Simulation summary

| Compound | Space group | Theory | Remark | Formation energy [eV atom⁻¹] |
|---|---|---|---|---|
| AlCo8Nb2Ta | R3m | LDA | doubtful: it includes the strain energy of another functional's geometry | -0.29 |
| LaLuO3 (lanthanum lutetium oxide) | P3m1 | r2SCAN | - | -3.74 |